Simulation summary

Compound	Symmetry	Case	Functional	Remark	Result
c-In₂O₃	-	vacancy–magnesium complex (V_In–Mg_In), charge 0, spin 1, on the In site with 6 O at a mean 2.18 Å and the In site with 6 O at a mean 2.19 Å, about C1 symmetry	r²SCAN on HSE06 geometries	-	total net spin on indium atoms 0.00 electrons; total net spin on magnesium atoms 0.00 electrons; total net spin on oxygen atoms 2.00 electrons
zinc-blende InP	F-43m	vacancy of In, charge 0, spin 1/2, about Cs symmetry	DD-PBE0 on HSE06 geometries	a lower, rearranged state exists; the state is in doubt	total net spin on indium atoms 0.62 electrons; total net spin on phosphorus atoms 0.38 electrons
ZnO	-	vacancy–indium complex (V_Zn–In_Zn), charge +1, spin 1, about Cs symmetry	HSE	-	total net spin on indium atoms 0.00 electrons; total net spin on oxygen atoms 1.96 electrons; total net spin on zinc atoms 0.04 electrons
Si	-	substitutional indium dopant, charge 0, spin 1/2, about Cs symmetry	r²SCAN on HSE06 geometries	the cell is far too small for this state	total net spin on indium atoms 0.05 electrons; total net spin on silicon atoms 0.95 electrons